With PBEsol, we obtain for rock-salt SrO with 1 Ba for Sr in 16 formula units (stress-free, space group Im-3m, pseudocubic axes a ≤ b ≤ c) (remark: the same calculation in r2SCAN+rVV10 missed its lab check) a soft-mode frequency along the a axis of 181 cm⁻¹, a soft-mode frequency ωs in the b direction of 181 cm⁻¹, a soft TO mode frequency for E ∥ c of 181 cm⁻¹, a soft-mode share of the a-axis lattice permittivity of 0.41, a relative contribution of the soft mode to the lattice dielectric constant along b of 0.41 and a soft-mode fraction of the ionic dielectric constant along c of 0.41.
With r2SCAN+rVV10, we obtain for perovskite BaZrO3 with 1 Ga for Zr and 1 interstitial H in 8 formula units (lowest arrangement found, stress-free, space group Pm, pseudocubic axes a ≤ b ≤ c) (remark: this method missed its lab check; its symmetry isn't settled) a soft-mode frequency along the a axis of 118 cm⁻¹, a soft-mode frequency ωs in the b direction of 123 cm⁻¹, a soft TO mode frequency for E ∥ c of 111 cm⁻¹, a soft-mode share of the a-axis lattice permittivity of 0.25, a relative contribution of the soft mode to the lattice dielectric constant along b of 0.25 and a soft-mode fraction of the ionic dielectric constant along c of 0.32.
With PBEsol, we obtain for (Ga, F) co-substituted perovskite BaZrO3 (1 Ga on Zr sites and 1 F on O sites per 8 formula units) (stress-free P1 cell, most stable ordering found, pseudocubic frame with a ≤ b ≤ c) (remark: the same calculation in r2SCAN+rVV10 missed its lab check; functionals disagree on whether it's polar; the cell is polar, so this may be a frozen ferroelectric's response; its symmetry isn't settled) a soft-mode frequency along the a axis of 112 cm⁻¹, a soft-mode frequency ωs in the b direction of 111 cm⁻¹, a soft TO mode frequency for E ∥ c of 95 cm⁻¹, a soft-mode share of the a-axis lattice permittivity of 0.36, a relative contribution of the soft mode to the lattice dielectric constant along b of 0.17 and a soft-mode fraction of the ionic dielectric constant along c of 0.14.
With PBEsol, we obtain for Ruddlesden-Popper Sr4Ti3O10 with 2 Sr replaced by Ba per 2 formula units (lowest arrangement found, stress-free, space group Cm, the ideal Ruddlesden-Popper cell's axes a ≤ b) (remark: the same calculation in r2SCAN+rVV10 missed its lab check; functionals disagree on whether it's polar; the cell is polar, so this may be a frozen ferroelectric's response) a soft-mode frequency along the a axis of 49 cm⁻¹, a soft-mode frequency ωs in the b direction of 49 cm⁻¹, a soft TO mode frequency for E ∥ c of 176 cm⁻¹, a soft-mode share of the a-axis lattice permittivity of 0.41, a relative contribution of the soft mode to the lattice dielectric constant along b of 0.41 and a soft-mode fraction of the ionic dielectric constant along c of 0.11.
With LDA, we obtain for (In, F) co-substituted perovskite BaTiO3 (1 In on Ti sites and 1 F on O sites per 8 formula units) (stress-free P1 cell, most stable ordering found, pseudocubic frame with a ≤ b ≤ c) (remark: the same calculation in r2SCAN+rVV10 missed its lab check; the cell is polar, so this may be a frozen ferroelectric's response) a soft-mode frequency along the a axis of 134 cm⁻¹, a soft-mode frequency ωs in the b direction of 165 cm⁻¹, a soft TO mode frequency for E ∥ c of 160 cm⁻¹, a soft-mode share of the a-axis lattice permittivity of 0.27, a relative contribution of the soft mode to the lattice dielectric constant along b of 0.13 and a soft-mode fraction of the ionic dielectric constant along c of 0.15.
Calculations on Ruddlesden-Popper-type Sr4Hf3O10 ((001)-oriented film under -2% biaxial strain, space group P21/c, axes of the ideal Ruddlesden-Popper cell with a ≤ b) with PBEsol (remark: the same calculation in r2SCAN+rVV10 missed its lab check; the Ruddlesden-Popper cell can't hold tilts that may lower it; r2SCAN+rVV10 missed a lab check of how strain shifts anatase's soft mode) yield a soft-mode frequency along the a axis of 102 cm⁻¹, a soft-mode frequency ωs in the b direction of 102 cm⁻¹, a soft TO mode frequency for E ∥ c of 232 cm⁻¹, a soft-mode share of the a-axis lattice permittivity of 0.23, a relative contribution of the soft mode to the lattice dielectric constant along b of 0.23 and a soft-mode fraction of the ionic dielectric constant along c of 0.11.
Calculations on the perovskite polymorph of KNbO3 ((110) film, +2% epitaxial strain, P1 structure, pseudocubic cell with a ≤ b) with PBEsol (remark: the same calculation in r2SCAN+rVV10 missed its lab check; functionals give different space groups; the cell is polar, so this may be a frozen ferroelectric's response; one mode may be slightly unstable; r2SCAN+rVV10 missed a lab check of how strain shifts anatase's soft mode) yield a soft-mode frequency along the a axis of 209 cm⁻¹, a soft-mode frequency ωs in the b direction of 229 cm⁻¹, a soft TO mode frequency for E ∥ c of 290 cm⁻¹, a soft-mode share of the a-axis lattice permittivity of 0.86, a relative contribution of the soft mode to the lattice dielectric constant along b of 0.72 and a soft-mode fraction of the ionic dielectric constant along c of 0.56.
Calculations on anatase TiO2 with 1 B for Ti and 1 Ta for Ti in 16 formula units (lowest arrangement found, stress-free, space group P1, the ideal anatase cell's axes a ≤ b) with r2SCAN+rVV10 (remark: this method missed its lab check; the cell is polar, so this may be a frozen ferroelectric's response) yield a soft-mode frequency along the a axis of 262 cm⁻¹, a soft-mode frequency ωs in the b direction of 258 cm⁻¹, a soft TO mode frequency for E ∥ c of 313 cm⁻¹, a soft-mode share of the a-axis lattice permittivity of 0.16, a relative contribution of the soft mode to the lattice dielectric constant along b of 0.32 and a soft-mode fraction of the ionic dielectric constant along c of 0.13.